Compound & Space group & System & Functional & Remark & Substitution energy [eV] \\
\hline
Zr2CS MAX phase & P63/mmc & Cl substituting for S, 1 in 8 & PBEsol & - & 1.20 \\
MoSiC2 & P63mc & P substituting for C (next to 3 Mo and 1 Si), substitution level 1/16 & PBE & - & -0.97 \\
Hf2S & P63/mmc & P substituting for S, substitution level 1/8 & SevenNet-l3i5 (machine-learned potential) & - & 0.87 \\
GdYSb2 & R-3m & Ca substituting for Gd, substitution level 1/7 & PBE & doubtful & 0.73 \\
InGa2Al3As6 & Pm & Pb substituting for Ga (site 1 of 2), substitution level 1/4 & TPSS & doubtful: it includes the strain energy of another functional's geometry & 1.63 \\
GeSi5 & C2/m & Bi substituting for Ge, 1 in 6 & LDA & doubtful: it includes the strain energy of another functional's geometry & 1.40 \\
wurtzite CuI & P63mc & Mn substituting for Cu, substitution level 1/18 & MACE-MPA-0 (machine-learned potential) & - & 0.33 \\
GdPd2P2 & I4/mmm & Pt substituting for Pd, substitution level 1/10 & SevenNet-0 (machine-learned potential) & - & 0.17 \\
W2C & P-31m & F substituting for C (site 2 of 2), 1 in 9 & PBEsol & - & 1.45 \\
Ge5SiN8 & I-4 & Bi substituting for Ge (site 2 of 2), substitution level 1/10 & r2SCAN & doubtful: it includes the strain energy of another functional's geometry & 4.79 \\
CdZnSSe & P3m1 & In substituting for Cd (next to 1 S and 3 Se), 1 in 8 & LDA & doubtful: it includes the strain energy of another functional's geometry & 0.84 \\
GeC3O8 & C2 & Ga substituting for C (site 2 of 2), substitution level 1/6 & PBEsol & - & -1.51 \\
HfNb3Al2C2 & P3m1 & Ta substituting for Nb (site 2 of 3), substitution level 1/12 & LAK & doubtful: it includes the strain energy of another functional's geometry & 0.03 \\
SnSi3Ge4 & Pmm2 & As substituting for Ge (next to 2 Si and 2 Sn), substitution level 1/16 & MACE-MPA-0 (machine-learned potential) & - & -0.15 \\
Ga4As3P & P-43m & Si substituting for P, substitution level 1/4 & PET-MAD-S 1.6+D3(BJ) (machine-learned potential) & - & 1.32 \\
TiNb2MoN4 & P-6m2 & Sb substituting for Mo, 1 in 4 & PET-MAD-S 1.6 (machine-learned potential) & - & 4.93 \\